DFT results

[PBE0-D3(BJ)/SMD//B3LYP-D4] H3O⁺-promoted hydrolysis of the Si–O bond in the Al silicate model cluster SiF3-OAl(OH)2(H2O) in water, 1 M etchant, 3 more waters treated explicitly, associative channel (remark: this method missed its lab check; includes the metal's uptake of water; the metal may hold too few waters; forms with a further bridge, which can be much lower, were left out): Gibbs energy of the product complex relative to the separated reactants (25 °C) = 4.9 kJ/mol